{"formula": "Ge", "sg": "Fd-3m, cubic", "case": "Ge-site S impurity at the 90-degree Shockley partial dislocation, Burgers vector 1/6⟨112⟩, line along ⟨110⟩, glide plane (111), core structure: glide set, with the double-period reconstruction, one defect per 16.1 Å of line", "xc": "dielectric-dependent r²SCAN hybrid on r²SCAN geometries", "remark": "the same calculation in r2SCAN missed its lab check in Si; an electronic state is unsure", "binding energy to the dislocation (positive if they attract, Fermi level at mid-gap, charge 0 at the core and +1 in the bulk) [eV]": 1.45}
{"formula": "Mo₂C", "sg": "Pbcn, orthorhombic", "case": "Au diffusing by the vacancy mechanism, replacing molybdenum, paired with a molybdenum vacancy, with a < c < b", "xc": "RPBE on r²SCAN geometries", "remark": "the same calculation in r2SCAN missed its lab check", "activation energy of diffusion at a fixed vacancy concentration [eV]": 2.33}
{"formula": "gaseous Co(CO)(NO)(NMe3)", "case": "name: carbonyl(nitrosyl)(trimethylamine)cobalt", "xc": "G0W0@ωB97X-D3(BJ)//ωB97X-D3(BJ)", "remark": "not checked against measurements; spin-contaminated", "binding energy of occupied level 7 (counted from the highest, with levels of like energy grouped) [eV]": 8.3, "binding energy of occupied level 8 (counted from the highest, with levels of like energy grouped) [eV]": 8.3, "binding energy of occupied level 9 (counted from the highest, with levels of like energy grouped) [eV]": 8.7, "binding energy of occupied level 10 (counted from the highest, with levels of like energy grouped) [eV]": 9.5, "binding energy of occupied level 11 (counted from the highest, with levels of like energy grouped) [eV]": 11.2, "binding energy of occupied level 12 (counted from the highest, with levels of like energy grouped) [eV]": 11.5}
{"formula": "O₃ on alpha-cristobalite SiO₂(101) bearing 4.9 surface Cl per nm²", "case": "molecularly adsorbed at 0.61 per nm²", "xc": "r²SCAN+rVV10", "remark": "at best metastable, as a reacted form is lower in r2SCAN+rVV10", "net Bader charge on the adsorbate [e]": -0.03, "vacuum level shift on adsorption [eV]": -0.09}